We ran MS2 on SnWC2 (space group P3m1) and found that its density of states within about 0.4 eV of the Fermi level is 0.410 states/eV per atom. We ran GGA-PBEsol on Al4Fe2Be5 (space group C2/m) (biaxially strained by -1.2% in the (001) plane) and found that its density of states within about 0.4 eV of the Fermi level is 0.376 states/eV per atom. When spinel Ti2MgO4 is calculated with DFT-LDA, the density of states within about 0.4 eV of the Fermi level is 0.554 states/eV per atom. Experimentally, WS2 (P63/mmc) has a Young's modulus of 302.4 GPa (monolayer). We ran vdW-DF-cx on tungsten(IV) sulfide (space group Pa-3) and found that its density of states within about 0.4 eV of the Fermi level is 1.014 states/eV per atom, its shear modulus (Hill average) is 60.25 GPa, its Young's modulus (Hill average) is 160.9 GPa, its energy relative to the R3m structure is 643.2 meV/atom, its Poisson's ratio (Hill average) is 0.336 and its longitudinal speed of sound in a polycrystal is 5.487 km/s. When WTi2VO8 (space group Pmmm) (-1.5% uniaxial strain along [100], other dimensions held) is calculated with PW91, the density of states within about 0.4 eV of the Fermi level is 0.466 states/eV per atom, the spin polarisation near the Fermi level is 54.75 %, the largest spin moment on one atom is 1.265 μB, the energy relative to the unstrained cell is 3.054 meV/atom and the uniaxial stress, positive in tension is -6.084 GPa. When Sn4CuAu3 (space group Pmma) (uniaxial [001] strain of +1%) is calculated with r²SCAN, the density of states within about 0.4 eV of the Fermi level is 0.344 states/eV per atom. When ordered PtGe0.125Si0.875 (space group Pm) is calculated with GGA-PBE, the density of states within about 0.4 eV of the Fermi level is 0.253 states/eV per atom. When WTiN2 (space group P-6m2) (P-6m2 ordering, 8% unlike pairs) is calculated with GGA-PBEsol, the density of states within about 0.4 eV of the Fermi level is 0.541 states/eV per atom. We ran PW91 on Ti8Al2C3N3 (space group P-3m1) (on the lattice of Hf8Al2C3N3) (remark: doubtful: the average over energy may be far from the value at the Fermi level itself, and can even change the other way) and found that its density of states within about 0.4 eV of the Fermi level is 0.495 states/eV per atom. When RuTaCN (space group P3m1) is calculated with GGA-PBEsol, the density of states within about 0.4 eV of the Fermi level is 0.532 states/eV per atom. When CuAu2Ge3 (space group P-3m1) (biaxially strained by +1.5% in the (0001) plane) is calculated with GGA-PBE, the density of states within about 0.4 eV of the Fermi level is 0.369 states/eV per atom, the energy relative to the unstrained cell is 3.288 meV/atom and the mean in-plane stress, positive in tension is 1.984 GPa. We ran GGA-PBE on WTa3O8 (space group Immm) (external pressure of 20 GPa) and found that its density of states within about 0.4 eV of the Fermi level is 0.395 states/eV per atom. When ordered Hf0.25Ti0.75N (space group C2/m) (biaxially strained by +1.2% in the (100) plane) is calculated with GGA-PBE, the density of states within about 0.4 eV of the Fermi level is 0.416 states/eV per atom, the energy relative to the unstrained cell is 4.684 meV/atom and the mean in-plane stress, positive in tension is 6.043 GPa. We ran GGA-PBEsol on LiMgGa2 (space group P2/m) and found that its density of states within about 0.4 eV of the Fermi level is 0.310 states/eV per atom. When ordered Au2Sb0.75As0.25 (space group P4mm) is calculated with GGA-PBE, the density of states within about 0.4 eV of the Fermi level is 0.420 states/eV per atom. We ran GGA-PBEsol on Cu3Ba2LuO6 (space group P4/mmm) (biaxially strained by +1% in the (110) plane) and found that its density of states within about 0.4 eV of the Fermi level is 0.396 states/eV per atom, its energy relative to the unstrained cell is 1.687 meV/atom and its mean in-plane stress, positive in tension is 1.773 GPa. We ran GGA-PBE on Pd4S5F3 (space group Imm2) and found that its density of states within about 0.4 eV of the Fermi level is 0.529 states/eV per atom. When Ag5Au3Sb4 (space group Pmm2) is calculated with GGA-PBEsol, the density of states within about 0.4 eV of the Fermi level is 0.356 states/eV per atom. We ran DFT-LDA on ordered TiPtGe0.5Si0.5 (space group Pmn21) (remark: doubtful: the average over energy may be far from the value at the Fermi level itself, and can even change the other way) and found that its density of states within about 0.4 eV of the Fermi level is 0.468 states/eV per atom. We ran LAK on FeCo3S8 (space group R-3) and found that its density of states within about 0.4 eV of the Fermi level is 0.308 states/eV per atom, its spin polarisation near the Fermi level is 97.99 % and its largest spin moment on one atom is 1.098 μB. We ran DFT-LDA on ReV2NbS8 (space group P3m1) and found that its density of states within about 0.4 eV of the Fermi level is 0.708 states/eV per atom. We ran r²SCAN on Ru9MoNb2 (space group P4/mmm) ((110) plane strained biaxially by -4.5%, remaining dimensions unchanged) and found that its density of states within about 0.4 eV of the Fermi level is 0.879 states/eV per atom, its energy relative to the unstrained cell is 152.4 meV/atom and its mean in-plane stress, positive in tension is -41.43 GPa. We ran DFT-LDA on ordered NbSnS2.5Se1.5 (space group Cm) (remark: doubtful: the average over energy may be far from the value at the Fermi level itself, and can even change the other way) and found that its density of states within about 0.4 eV of the Fermi level is 0.375 states/eV per atom. We ran PBE+D3(BJ) on W3NbS3Se5 (space group Pm) (biaxially strained by +2.4% in the (001) plane) and found that its density of states within about 0.4 eV of the Fermi level is 0.239 states/eV per atom, its energy relative to the unstrained cell is 15.68 meV/atom and its mean in-plane stress, positive in tension is 5.329 GPa. We ran GGA-PBEsol on MoTiN2 (space group P-6) ((0001) plane strained biaxially by +1.6%, remaining dimensions unchanged) and found that its density of states within about 0.4 eV of the Fermi level is 0.306 states/eV per atom, its energy relative to the unstrained cell is 11.05 meV/atom and its mean in-plane stress, positive in tension is 10.71 GPa. When ordered Si0.5Ge2.5C (space group P3m1) is calculated with DFT-LDA, the density of states within about 0.4 eV of the Fermi level is 0.304 states/eV per atom. When AlB2As3 (space group P-6m2) is calculated with r2SCAN+D4, the density of states within about 0.4 eV of the Fermi level is 0.254 states/eV per atom. We ran rev-vdW-DF2 on Co7Sc4Ge6 (space group Im-3m) (uniaxial [111] strain of +1.6%) and found that its density of states within about 0.4 eV of the Fermi level is 0.584 states/eV per atom. When Fe8Co7Ni (space group P4/mmm) (-3% biaxial strain in the (001) plane) is calculated with r2SCAN+rVV10, the density of states within about 0.4 eV of the Fermi level is 0.487 states/eV per atom, the spin polarisation near the Fermi level is -49.85 % and the largest spin moment on one atom is 3.043 μB. When NiCo2RuSi8 (space group P2/m) is calculated with DFT-LDA, the density of states within about 0.4 eV of the Fermi level is 0.344 states/eV per atom. We ran GGA-PBE on SnPbSi4Ge6 (space group Pm) and found that its density of states within about 0.4 eV of the Fermi level is 0.059 states/eV per atom. When W3NbSe8 (space group P-6m2) (biaxially strained by +3% in the (0001) plane) is calculated with GFN1-xTB (tight binding), the density of states within about 0.4 eV of the Fermi level is 0.289 states/eV per atom, the energy relative to the unstrained cell is 17.84 meV/atom and the mean in-plane stress, positive in tension is 4.873 GPa.